Computed values

Crystal  Space group  System  Theory  Remark  Result
Zr₂TiSe₆  P3̄1m  two-dimensional crystal, thickness of 2 layers  rVV10  -  electron affinity 5.4 eV
Sc4FeTe  C2/c  -  r²SCAN  -  mean density of states in a window of roughly ±0.4 eV centred on EF 0.770 states/eV per atom
MgCd₄S₂Te₃ (112̄0) surface  R3m  4.4 Å thick film  r²SCAN  -  mean nearest-neighbour distance 2.567 angstrom; geometric slab thickness excluding atomic radii 3.111 angstrom; shortest interatomic distance 2.381 angstrom
SrAu₂AgGe  -  (010) surface slab, approximately 9 Å in thickness, {100}-oriented in the parent tetragonal frame, silicon in place of the outermost germanium  GGA-PBEsol  -  mean density of states in a window of roughly ±0.2 eV centred on EF 0.421 states/eV per atom
MgPtCu4  F-43m  In substituting for Mg, 1 in 4  TM  doubtful: the cell isn't fully relaxed  mean density of states in a window of roughly ±0.4 eV centred on EF 0.367 states/eV per atom
PdPtGe  I4̄m2  -  r²SCAN  -  ΔEf -0.5 eV per atom
Pt₄NiCu₁₁  Fmmm  Au dopant on a Cu site (site 5 of 5), 1-in-22 replacement  GGA-PBEsol  -  mean density of states in a window of roughly ±0.4 eV centred on EF 0.669 states/eV per atom
ScZrZn3  -  (010) film, about 13 Å thick (on the ordered crystal's own axes), with Lu for the outermost Sc  PBEsol+SOC  -  mean density of states in a window of roughly ±0.2 eV centred on EF 0.731 states/eV per atom
chalcopyrite silver aluminum disulfide  -  Y dopant on an Ag site, 1-in-10 replacement  r²SCAN  -  lattice parameter a 5.788 angstrom; lattice constant c 10.32 angstrom; mean dopant–neighbour distance over the 4 closest atoms 2.689 angstrom; volumetric strain based on volume per atom 1.849 %
Co₂Pt (100) surface  C2/m  11.6 Å thick film  HSE  doubtful: it includes the strain energy of another functional's geometry  E_surf 1.6 J/m2
Ca₃N₂ (tricalcium dinitride)  P3̄m1  (101̄1) surface, 8.9 Å thick film  DFT-LDA  -  electron affinity 1.5 eV
tetragonal strontium hafnium oxide  -  In dopant on a Sr site, 1-in-8 replacement  DFT-LDA  doubtful: it includes the strain energy of another functional's geometry  substitutional energy 5.6 eV